Computed values

RPBE//rev-vdW-DF2 run on Si2H6* dissociation to SiH3SiH2* + H* over Br-precovered (8.8 nm⁻²), Si-terminated C54-TiSi2(111), 1.36 nm² cell (remark: the layer has a lower arrangement that the search missed; the surface itself rearranges; the search may have missed a lower arrangement of the layer; may include a further rebuilding of the surface; the layer is metastable; it binds differently on the clean surface) finished: ΔEa,app (covered − clean), with gas-phase reference states = 2.08 eV
RPBE on r²SCAN+rVV10 geometries run on isolated Mg atom on substrate-free 1T-SnS2 single layer with a cross-layer S vacancy pair on nearest-neighbour top and bottom sites (remark: not checked against measurements; may not be converged) finished: Eb for penetration through the sheet, from the most stable site = 2.63 eV
r²SCAN run on N occupying the oxygen site in amorphous 2:1:2 In-Ga-Zn oxide, mean over sites (remark: a learned potential made the glass; not checked against measurements, and a related check on crystals missed; a single hole may be bound too weakly) finished: donor ionization energy (1+/0) = 0.57 eV, charge-state transition level (0/1−) under the CBM = 0.44 eV, charge-state transition level (1+/0) referenced to the VBM = 0.64 eV, acceptor ionization energy (0/1−) = 0.76 eV
PBE0-D3(BJ) run on gas-phase reaction ZnH(SiH3) → Zn + SiH4 (remark: not checked against measurements) finished: single-step enthalpy barrier at 298 K = 253.9 kJ mol⁻¹, STS − S_reactants at 298 K and 1 bar, single step = 10 J/(mol K)